Computed values

compound; space group; method; result; lab value
HgPtF6; R-3; PBEsol; "mass density 7.460 g/cc; nearest-neighbor distance averaged over all atoms 1.985 Å; cell parameter a 5.148 Å; average Pt-site bond length (6 nearest neighbors) 1.938 Å"; density 7.55 g/cm³ (LiSbF6 type, powder), a = 5.132 Å (LiSbF6 type)
Ag2PbSiO4; P-6m2; r2SCAN; "mass density 6.913 g/cc; nearest-neighbor distance averaged over all atoms 2.020 Å; cell parameter a 3.878 Å; c 9.497 Å; average Si-site bond length (2 nearest neighbors) 1.596 Å"; -
Ta4ReWMnCu; Pmm2; PBEsol; "mass density 16.41 g/cc; nearest-neighbor distance averaged over all atoms 2.665 Å; cell parameter a 3.153 Å; lattice parameter b 13.27 Å; c 8.793 Å; average Cu-site bond length (8 nearest neighbors) 2.714 Å"; -
AgSe; I4/m; r2SCAN; "mass density 6.243 g/cc; nearest-neighbor distance averaged over all atoms 2.549 Å; cell parameter a 8.719 Å; c 5.229 Å; average Ag-site bond length (4 nearest neighbors) 2.609 Å"; -